PBEsol ΔSCF on r²SCAN geometries gives the (O_i + Zr_La) complex in A-lanthanum oxide (charge -1, atom: O with 1 Zr at 2.05 Å and 3 La at 2.49 to 2.57 Å, 2.0 Å from the defect) (remark: such values missed their lab check) an O 1s XPS chemical shift vs. the equivalent site in the defect-free crystal of 0.30 eV and an O 1s BE shift referenced to the mean over O sites in the pristine host of 0.43 eV. r²SCAN ΔSCF gives an O atom (bonded to 1 Si at 1.58 Å and 1 Al at 1.74 Å with an angle of 142°; bonded to the added Al; 3.6 Å into the amorphous SiO2 from the electrode's outer plane) at Al on Si's site (3.0 Å into the amorphous SiO2 from the electrode's outer plane) in a stack of W(110)/a-SiO2/W(110) MIM structure with 1.8 added oxygen atoms per nm² (remark: atoms' shifts narrowly missed their lab check; one small model of the interface; the stack has a lower, rebuilt form; includes a wider rearrangement of the stack) an O 1s binding energy shift with respect to the same atom without the defect of -1.08 eV. r²SCAN ΔSCF on r²SCAN+rVV10 geometries gives an O atom (bonded to H and O, and to In of the surface) of intact adsorbed H2O2 on clean InP(110) surface (at a coverage of 0.68/nm²) (remark: not checked against measurements; at best metastable, as a reacted form is lower; less sure, as electrons probably drifted into a level that the hole pulls down) an O 1s binding energy shift relative to the O atom bonded to H and O in gas-phase H2O2 of -2.21 eV and an O 1s CLS final-state component relative to gas-phase H2O2 O bound to H and O of -3.36 eV. r²SCAN ΔSCF on r²SCAN+rVV10 geometries gives an O atom (bonded to C and Si, and to Zr of the surface; accepting an H bond from O) of intact adsorbed SiMe3(OEt) on hydroxylated monoclinic ZrO2 (-111) facet with 4.5 μ-OH groups per nm² (at a coverage of 0.75/nm²) (remark: not checked against measurements; a bond of the surface opens) a core-level O 1s binding-energy shift (relative to O bonded to C and Si in gaseous SiMe3(OEt)) of 0.34 eV, an initial-state part of the O 1s shift (relative to O bonded to C and Si in gaseous SiMe3(OEt)) of 1.79 eV and a final-state (screening) part of the O 1s shift (relative to O bonded to C and Si in gaseous SiMe3(OEt)) of -1.45 eV.